ZrN [P6$_3$/mmc], neutral V$_{Zr}$ center, calculated in a cell of 36 atoms by DFT (r2SCAN) → mean outward relaxation of the nearest neighbours around the defect 0.116 angstrom, largest host-atom relaxation distance 0.119 angstrom
GeSi$_5$N$_8$ [I$\bar{4}$], neutral V$_{Si}$ center (site 1 of 2), calculated in a cell of 28 atoms by DFT (PBE) → mean outward relaxation of the nearest neighbours around the defect 0.126 angstrom, largest host-atom relaxation distance 0.204 angstrom
Hf$_3$S$_4$Se$_2$ [P$\bar{3}$m1], neutral V$_{S}$ center (site 2 of 2), calculated in a cell of 36 atoms by PBE+D3(BJ) → mean outward relaxation of the nearest neighbours around the defect 0.058 angstrom, largest host-atom relaxation distance 0.059 angstrom
ScGa$_2$Al$_3$N$_6$ [C2/m], neutral V$_{Ga}$ center, calculated in a cell of 36 atoms by DFT (PBE) → mean outward relaxation of the nearest neighbours around the defect 0.109 angstrom, largest host-atom relaxation distance 0.120 angstrom
In2GaAs2Sb [P-3m1], neutral As vacancy, under -0.8% of biaxial strain in the (0001) plane (on the ordered crystal's own axes), 24-atom cell by DFT (PBE) → mean outward relaxation of the nearest neighbours around the defect -0.094 angstrom, largest host-atom relaxation distance 1.268 angstrom
half-Heusler MnPtSb, neutral V$_{Mn}$ center, calculated in a cell of 24 atoms by DFT (PBEsol) → mean outward relaxation of the nearest neighbours around the defect 0.074 angstrom, largest host-atom relaxation distance 0.074 angstrom
NbSSe [P$\bar{6}$m2], neutral V$_{S}$ center, calculated in a cell of 24 atoms by PBE+D3(BJ) → mean outward relaxation of the nearest neighbours around the defect 0.157 angstrom, largest host-atom relaxation distance 0.446 angstrom
SnWS$_2$TeSe [P3m1], neutral Te$_{Se}$ center, calculated in a cell of 24 atoms by rVV10 → mean outward relaxation of the nearest neighbours around the defect 0.207 angstrom, largest host-atom relaxation distance 0.581 angstrom